DFT results

I₂La₂Pb (space group #166), atomically thin sheet, 1L by HSE06+D3 → energy of cleavage 0.14 J m-2
CN₂VW₂ (space group #187), (112̄0) facet, film 4.3 angstroms in thickness by optB88-vdW → work function Φ 4.20 eV
TiAl3-type InPd₃, Mg_In center, 1/8 substitution by DFT (PBEsol) → DOS near E_F (about ±0.4 eV) 0.624 states/eV per atom
AuBiSr₂, (110)-cut slab, approximately 8 Å thick by HSE12s+SOC → work function Φ 2.94 eV